Computed values

[r2SCAN with a full core hole] amorphous InZnO_x (In/Zn = 1/5), O atom (neighbours Zn at 1.98 Å (which has 4 O), Zn at 1.99 Å (4 O), Zn at 2.00 Å (4 O), Zn at 2.06 Å (4 O)), sample 1, generated by quenching, no defect introduced, smeared by 1 eV, energy axis anchored to the peak position measured for ZnO (remark: not checked against measurements; a learned potential made the glass): σ_peak (O K-edge absorption, 1st of 3 peaks) = 1.29 Mb, peak absorption cross section at the oxygen K edge (2nd peak out of 3) = 0.55 Mb, σ_abs at the 3rd of 3 O K-edge peaks = 0.40 Mb
[PBEsol on rescaled r2SCAN geometries] copper (Fm-3m), Ni-N pair (Ni on Cu's site and interstitial N), 1.80 Å pair in a 108-site cell, 4 host atoms common to both first shells, N–Cu coordination number 5 (remark: not checked against measurements): E_bind (> 0 attractive, < 0 repulsive) = 0.355 eV
[rev-vdW-DF2] Co(iPr-amd)2 adsorbed on Co/Si-terminated CoSi(100) precovered with 5.1 Cl per nm², 1.56 nm² cell, iPr-amd: N,N'-diisopropylacetamidinate (remark: this method missed its lab check on clean surfaces; includes a transfer of charge that depends on the cell, and is probably overstated): binding energy to the surface (negative if bound) = -1.72 eV
[ωB97X-D3(BJ)] gas-phase ligand-exchange TS for WO2Cl2 + SiF4 → WO2ClF + SiClF3, S = 0 pathway: W-Cl distance (breaking bond) = 2.42 Å, MBO of the breaking W–Cl bond = 0.63, Si-F distance (breaking bond) = 1.75 Å, MBO of the breaking Si–F bond = 0.73, forming W–F bond length = 2.19 Å, BO_Mayer(W–F) of the forming bond = 0.29
[RPBE] bismuth cluster containing 2 atoms, supported on platinum(111), lowest-lying isomer found, unreacted with the support (remark: the same calculation in r2SCAN+rVV10 missed its lab check): energy per atom to break the cluster up completely into isolated adatoms on the surface = -0.20 eV, detachment energy of one atom to an isolated adatom = -0.41 eV, mean adsorption energy per atom relative to free atoms (positive = exothermic) = 3.64 eV
[HSE] monoclinic hafnium dioxide, defect pair of Sr incorporated on the Hf sublattice and S incorporated on the O sublattice, -1 charge state, spin-1/2, at the O site with 3 Hf neighbors at an average distance of 2.08 Å, near-C1 symmetry (remark: this charge is never the stable one): integrated spin density summed over all Hf sites = 0.00 electrons, integrated spin density summed over all O sites = 0.41 electrons, integrated spin density summed over all S sites = 0.58 electrons, integrated spin density summed over all Sr sites = 0.02 electrons
[r²SCAN] amorphous InGaO_x (In/Ga = 1/2), O atom (bonded to 1 In and 2 Ga; to 2 In and 2 Ga without the defect; 1.75 Å from the defect) at interstitial H (charge -1; as a hydroxyl; nearest metals Ga at 2.3 Å, Ga at 2.5 Å, Ga at 2.5 Å, Ga at 2.6 Å and In at 3.0 Å) (remark: such values missed their lab check; a learned potential made the glass; metals trap two of the electrons, and in HSE06 such forms are almost never as stable as charge +1; includes a lasting rearrangement of the glass): nuclear quadrupole coupling constant C_Q of ¹⁷O = 4.00 MHz, asymmetry parameter of the nuclear quadrupole interaction = 0.70
[r²SCAN] cadmium(II) telluride (F-43m), compressed along the [100] axis, cell otherwise free to relax: true stress in compression at 12% strain = 1.91 GPa, true stress in compression at 14% strain = 2.06 GPa, true stress in compression at 16% strain = 2.19 GPa, true stress in compression at 18% strain = 2.30 GPa, true stress in compression at 20% strain = 2.41 GPa, true stress in compression at 22% strain = 2.52 GPa
[HSE06 (partly with r2SCAN force constants) + T-matrix and Boltzmann transport] cubic zinc telluride, Ge incorporated on the Zn sublattice, neutral charge state (remark: the same calculation in r2SCAN missed its lab check; from a small supercell, whose images affect the defect strongly): defect density required to reduce the lattice thermal conductivity by 10% at 300 K = 1e+18 cm⁻³, defect density required to reduce the lattice thermal conductivity by 50% at 300 K = 4.6e+19 cm⁻³
[RPBE//r2SCAN+rVV10] bare Si(001)-2×1 in a supercell containing four dimers, neutral Bi atom on Si's site, lateral cell area of 1.18 nm² (remark: r2SCAN+rVV10 missed its lab check): segregation energy from layer 9 to the surface layer, negative if favorable = -2.25 eV, energy change on moving the atom from the ninth to the second layer = -0.81 eV, third-layer segregation energy between the dimer rows, referenced to the ninth layer, negative if favourable = -0.62 eV, segregation energy from the ninth to the fourth atomic layer (between the dimer rows), negative if favourable = -0.52 eV, ΔE_seg (L9 → L6), <0 favourable = -0.23 eV
[optB88-vdW//rev-vdW-DF2] adsorbed CHOH on Ru(0001) (cyclopentadienyl precoverage 1.3 nm⁻²), lateral cell area: 1.59 nm² (remark: the same calculation in rev-vdW-DF2 missed its lab check on clean surfaces; an adsorbed state may be short-lived; the clean surface's cell may differ in width): change in adsorption energy relative to the clean surface (positive = weaker binding) = 0.01 eV
[HSE] zirconium orthosilicate (I41/amd), Y incorporated on the Zr sublattice, charge +1, spin 1, about C1 symmetry, nucleus: O with 1 Si at 1.66 Å and 2 Zr at 2.22 to 2.28 Å, 2.45 Å from the atom with the most spin: p contribution to the site's PAW-sphere spin magnetisation = 0.251 electrons
[r2SCAN+rVV10 on rev-vdW-DF2 geometries] bare hexagonal La2O3(0001), ordered monolayer of the phosphonic acid C6H7O3P (R-PO(OH)2 → RPO3H* + H*, R = phenyl, H* on a surface anion) (remark: this kind of calculation missed its lab check; at one density or more, protons moved, so the layer isn't quite the equation's product; at one density or more, includes a rearrangement of the surface): surface coverage that minimizes the energy per molecule (out of 2.99, 3.74 and 4.99) = 2.99 molecules/nm²
[BEEF-vdW on rev-vdW-DF2 geometries] pristine Ta(110), ordered monolayer of the amine C18H39N (R-NH2 → RNH2*, R = octadecyl), molecules packed at 4.35 per nm², 1 to a cell (remark: not checked against measurements): reaction energy per molecule relative to the uncoated surface and gas-phase molecules (negative = favorable) = -2.03 eV, work function Φ of the uncoated substrate = 5.01 eV
[r²SCAN] iridium dioxide (P42/mnm), Au incorporated on the O sublattice, chemical potentials bounded by the elemental phases or spontaneous vacancy formation, competing compounds not considered (remark: not checked against measurements): defect formation energy of dissolved Au, Ir-rich chemical potentials, bulk Au reference = 5.76 eV, defect formation energy of dissolved Au, O-rich chemical potentials, bulk Au reference = 7.19 eV
[DD-PBE0 on HSE06 geometries] zinc-blende SiGe (F-43m), Mn incorporated on the Si sublattice, an ordered alloy, charge +1, spin 1, about Td symmetry, nucleus: Si with 4 Ge at 2.39 to 2.41 Å, 3.94 Å from the atom with the most spin, mean of 12 alike (remark: may be spin-contaminated): Voronoi atomic spin population ρ = -0.017 electrons
[HSE06 on r2SCAN geometries] amorphous 4:1:1 indium-gallium-zinc oxide, Ga atom (bonded to 4 O at 1.84 to 1.88 Å), defect-free, melt-quenched sample 7 (remark: such values missed their lab check; a learned potential made the glass): C_Q(⁷¹Ga) = 12.7 MHz
[PBEsol on HSE06 geometries] zinc-blende gallium(III) phosphide, defect pair of S incorporated on the P sublattice and S incorporated on the P sublattice, charge +1, spin 1/2, about C2v symmetry, nucleus: Ga with 2 P at 2.39 to 2.40 Å and 2 S at 2.53 Å, with the most spin (remark: this charge is never the stable one; the isotropic part lacks core polarization): gallium-69 contact hyperfine constant = 2665 MHz, dipolar hyperfine coupling T(⁶⁹Ga) (A∥ = A_iso + 2T) = 26.5 MHz
[LAK on r2SCAN geometries] amorphous 3:2:1 indium-gallium-zinc oxide, O atom (bonded to 3 In and 1 Zn; 3.46 Å from the defect) at an O vacancy with one H 2.8 Å away (charge -1; as H on metal; the missing O was bonded to 4 In; the metals nearest to the vacant site are In at 1.7 Å, In at 2.0 Å, In at 2.2 Å, In at 2.4 Å and Ga at 3.4 Å) (remark: such values missed their lab check; a learned potential made the glass; it may ionize in a larger cell; metals trap two of the electrons, and in HSE06 such forms are almost never as stable as charge +1): nuclear quadrupole coupling constant C_Q of ¹⁷O = -0.41 MHz
[HSE] V_Si-3H complex near the HfSiO4/Si(001) interface, 3.1 Å inside the Si from interface 1, where its top (001) surface meets HfSiO4 (remark: one site in one model; includes a wider rearrangement of the stack; the defect moves or rebonds away from this site; not checked against measurements): energy of the passivation reaction with respect to free H2 molecules, for a Fermi level at the center of the Si bandgap (negative values exothermic) = -0.66 eV
[rev-vdW-DF2] SiO2(101) (α-cristobalite, 4.9 single silanols/nm²), band of the bend of CH bonded to two C and Ir (mixed with the rock of CH2 bonded to two C; the 8th highest in wavenumber of 8 such; one mode per cell) at the reacting site after the step O-H* + Ir(EtCp)(cod) → O-Ir(cod)* + EtCpH (cod = 1,5-cyclooctadiene), A_cell = 1.6 nm² (remark: not checked against measurements; the product may have lower forms): per-cell infrared absorption intensity for light polarized normal to the surface = 39 km/mol
[r2SCAN-D4/SMD//B3LYP-D4 with no outer waters] the aqueous conversion of [Au(C2H3N3)2(H2O)2]³⁺ (square planar, singlet, ligand bound by 2 ring N, protonated at ring N ×2) to [Au(C2H3N3)(C2H4N3)(OH)(H2O)]³⁺ (square planar, singlet, ligand bound by 2 ring N, protonated at ring N ×3), balanced by liquid water; ligand, in any protonation state: 1,2,4-triazole (remark: not checked against measurements): ΔG°(25 °C) = -2.7 kJ mol⁻¹
[r2SCAN+rVV10] hydroxyl-covered (0001) face of alpha-Al2O3 with 15.3 bridged OH groups/nm², gain peak (mostly the O-C stretch of CH3 bonded to O) in the infrared difference spectrum (after less before, reacting groups only, field normal to the surface, 20 cm-1 line width) of the step O-H* + SiPh(OMe)3 → O-SiPh(OMe)2* + MeOH, A_cell = 1.4 nm² (remark: not checked against measurements; the product may have lower forms): gain in integrated IR intensity per cell, taken as that of one line of matching height = 67 km/mol
[HISS] polar-face SiO2/4H-SiC structure with one Si atom near the interface replaced by La, 0.9 Å into the 4H-SiC from interface 2, the C face, (000-1), of 4H-SiC against SiO2, at a site bonded to 4 C, Fermi level at the VBM of 4H-SiC, against double hcp La and Si (remark: one site in one model; includes a wider rearrangement of the stack; not converged with the cell's size; a hybrid's energy for a metal is a doubtful reference; not checked against measurements): formation energy, charge state -2 = 11.00 eV
[PBE0-D3(BJ)/SMD//B3LYP-D4] aqueous Si–Si bond cleavage in SiHF2-SiH3 (a cluster model of silicon) by H2O with the assistance of NH3, 3 extra explicit H2O, [etchant] = 1 M, associative alternative to the lowest pathway found (remark: this method missed its lab check): Gibbs energy of activation at 25 °C taken as the largest increase from the reactants or any preceding minimum = 56.8 kJ mol⁻¹
[HSE] β-Ga2O3 (C2/m), Hf on Ga's site next to interstitial O, charge 0, spin 1/2, on the Ga site with 6 O at a mean 2.00 Å, about C1 symmetry, nucleus: O with 3 Ga at 1.81 to 1.96 Å, 4.41 Å from the atom with the most spin (remark: this charge is never the stable one): principal component of A(¹⁷O) with the smallest absolute value = -9.19 MHz, ¹⁷O HFC principal value A_ii (second largest in magnitude) = -9.32 MHz, largest-magnitude principal value of the ¹⁷O hyperfine tensor = -22.2 MHz, core contribution to the ¹⁷O Fermi contact term = 3.32 MHz
[r2SCAN ΔSCF on HSE06 geometries] non-crystalline Al2O3 layer over a non-crystalline InGaZnO4 underlayer, O atom (bonded to 3 Al at 1.79 to 1.94 Å; 2.8 Å from the defect's centre; 4.5 Å into the amorphous Al2O3 from the interface) at an O vacancy with added N (charge -1; 2.6 Å into the amorphous Al2O3 from the interface) in a stack (remark: atoms' shifts narrowly missed their lab check; one small model of the interface; includes a wider rearrangement of the stack): O 1s BE shift vs. the same atom without the defect = 0.04 eV
[RPBE on r2SCAN geometries] dinickel silicide (Pnma), vanadium diffusing by the vacancy mechanism, at a Ni lattice site with a paired Ni vacancy, cell axes ordered b < a < c, rich limits bounded by the pure elements or by spontaneously forming vacancies, no competing compounds included (remark: the same calculation in r2SCAN missed its lab check; diffusion in real samples may be far faster): diffusion activation energy at the equilibrium vacancy concentration under Ni-rich conditions = 2.53 eV, diffusion activation energy at the equilibrium vacancy concentration under Si-rich conditions = 1.76 eV
[HSE06 on r2SCAN geometries] amorphous 2:1:3 indium-gallium-zinc oxide, Ga atom (bonded to 4 O; 2.98 Å from the defect) at interstitial H (charge +1; as a hydroxyl; nearest metals Zn at 2.4 Å, In at 2.5 Å, Zn at 2.7 Å, In at 2.7 Å and Ga at 3.0 Å) (remark: such values missed their lab check; a learned potential made the glass; includes a lasting rearrangement of the glass): C_Q(⁷¹Ga) = -10.1 MHz
[HSE] rhombohedral Sb2Te3 (R-3m), interstitial Co (remark: a lower state may be missing; a further charge may be stable; this method missed its lab check): upper limit of the stable charge-state range = 1 e, minimum stable charge state = 0.00 e
[r²SCAN] amorphous In-Ga oxide (In:Ga = 1:5), Ga atom (bonded to 5 O and 1 H; to 6 O without the defect; 2.13 Å from the defect) at an O vacancy holding one H (charge +1; as H on metal; the missing O was bonded to 3 Ga; nearest metals Ga at 2.0 Å, Ga at 2.1 Å, Ga at 2.2 Å, In at 3.5 Å and In at 3.7 Å) (remark: not checked against measurements; a learned potential made the glass; without the cell's charged background, about 0.2 eV higher per unit of positive charge; with the core hole its sign may differ): initial-state Ga 1s core-level binding energy shift relative to the Ga average in the defect-free film = -0.17 eV, Ga 1s BE shift (initial state only, same atom, defective minus pristine) = 0.51 eV
[ωB97M-V without VV10//ωB97X-D3(BJ)] gaseous Pt(CO)3(CNMe), name: tricarbonyl(methyl isocyanide)platinum (remark: not checked against measurements): mean static electronic polarizability ⟨α⟩ = 17.7 Å^3